(1 1 0)-oriented ordered Ge0.4Si0.6 surface in C2/m, #12, 7.7-Å-thick slab passivated with hydrogen by GGA-PBEsol → excess energy per unit surface area vs. the bulk and free H2 molecules 0.301 J/m^2
ordered In0.25Ga0.75P in P3m1, #156 by GGA-PBE → lattice parameter a 3.960 Å, c 13.09 Å, ρ_calc 4.184 g/cm3, mean distance to the closest neighbouring atom 2.408 Å, minimum interatomic distance 2.380 Å
TiPtSe2Te2 in P-3m1, Al substituting for Pt, 1 in 4 by MACE-MPA-0 (machine-learned potential) (remark: doubtful: it includes the strain energy of another functional's geometry) → substitutional energy 0.03 eV
ordered Ga0.5Al0.5N in P3m1, #156, neutral Al-on-Ga antisite, -2% biaxial (0001) strain, 36-atom supercell, elemental reference states by PET-OMat-S (machine-learned potential) → ΔEf -2.01 eV
Zn6S5Se in P3m1, #156 by HSE06 → calculated largest energy gap near the Fermi level 2.845 eV, calculated HOMO-LUMO energy gap ΔEHL 2.845 eV
L10 PtFe, neutral Pt vacancy, 32-atom simulation cell by GGA-PBEsol (remark: not the ground state) → density of states within about 0.4 eV of the Fermi energy 1.093 states/eV per atom, net spin magnetisation per cell 0.000 μ_B, maximum site-projected spin moment 2.853 μ_B
(1 0 0)-oriented NaMnP surface in P4/nmm, #129, 9.4 Å thin film by GGA-PBE → calculated Eg 0.00 eV
(1 0 0)-oriented KLiZnS2 surface in I-4m2, #119, 5.9 Å thin film by GGA-PBEsol → valence band maximum below the vacuum level 4.53 eV
D019 Ni3Sn, As incorporated on the Sn sublattice, sublattice concentration 1/6 by GGA-PBEsol → substitutional energy 0.35 eV
ScInGaN3 in P3m1 by GGA-PBEsol → average volume per atom 11.0 Å^3/atom
BaSrZr2O6 in I-42m, #121 by GGA-PBE → maximum zone-centre phonon frequency ω_max of the modelled cell 764.0 1/cm, arithmetic mean of the Voigt and Reuss shear moduli 87.97 GPa, Hill-averaged Young's modulus 218.9 GPa, single-crystal elastic constant C11 239.9 GPa, single-crystal elastic constant C12 77.28 GPa, single-crystal elastic constant C13 88.54 GPa
ordered TiSi0.5Ge0.5 in C2/m, #12 by WC (remark: doubtful) → average band velocity magnitude at EF 3.407 10⁵ m/s
WSTe in R3m, #160, isolated sheet, 1-layer-thick film by PET-MAD-S 1.6+D3(BJ) (machine-learned potential) → cleavage energy Ecl 0.50 J/m^2
(11-20)-oriented NiFe surface in P-6m2, #187, 4.9 Å thin film by r²SCAN → work function Φ 4.23 eV
ZrTa in Cmmm, (010) surface, 14.3 Å film by GGA-PBEsol → mean distance to the closest neighbouring atom 2.854 Å, distance between the top and bottom atomic planes of the slab 12.28 Å, minimum interatomic distance 2.700 Å
YHoN2 in P4/mmm by GGA-PBEsol → magnetic moment 1.01 μB per atom